Computed values

formula  system  theory  result
NiAl(110) slab with one F atom substituted at the Al site 4.2 Å below its Al/Ni-terminated surface  F displaced from the lattice site after relaxation  rev-vdW-DF2  Δz of F from the topmost clean-surface atoms (positive outward) -3.39 Å; displacement Δr of F from its nominal lattice site 1.00 Å; minimum F–Al interatomic distance 1.81 Å; Bader effective charge of F -0.88 e; largest shift in a host atom's position 0.34 Å
F adsorbed on Si-terminated CoSi2(111)  10.1 F/nm² adlayer (5 per cell), weakest-bound atom in its most stable position, in the presence of the other adatoms  rev-vdW-DF2  Δz of F from the topmost clean-surface atoms (positive outward) 1.59 Å; minimum F–Si interatomic distance 1.62 Å; nearest-neighbor F–F distance between this atom and the rest of the layer 2.85 Å; Bader effective charge of F -0.80 e
surface-bound atomic fluorine on ruthenium (0001)  lowest-energy site at a coverage of 1.7 F/nm²  rev-vdW-DF2  Δz of F from the topmost clean-surface atoms (positive outward) 1.66 Å; minimum F–Ru interatomic distance 2.27 Å; Bader effective charge of F -0.65 e
F in place of one Pd atom 3.9 Å below the Pd(100) surface  -  rev-vdW-DF2  Δz of F from the topmost clean-surface atoms (positive outward) -3.99 Å; displacement Δr of F from its nominal lattice site 0.11 Å; minimum F–Pd interatomic distance 2.67 Å; Bader effective charge of F -0.66 e; largest shift in a host atom's position 0.06 Å
substitutional F at the Mo site 2.4 Å below the Si-terminated Mo3Si(110) surface  -  rev-vdW-DF2  Δz of F from the topmost clean-surface atoms (positive outward) -2.12 Å; displacement Δr of F from its nominal lattice site 0.27 Å; minimum F–Si interatomic distance 1.85 Å; minimum F–Mo interatomic distance 2.18 Å; Bader effective charge of F -0.88 e; largest shift in a host atom's position 0.46 Å
substitutional F at the W site 3.1 Å below the Si-terminated (112) surface of tetragonal WSi2  F displaced from the lattice site after relaxation  rev-vdW-DF2  Δz of F from the topmost clean-surface atoms (positive outward) -2.65 Å; displacement Δr of F from its nominal lattice site 1.25 Å; minimum F–Si interatomic distance 1.82 Å; Bader effective charge of F -0.95 e; largest shift in a host atom's position 0.33 Å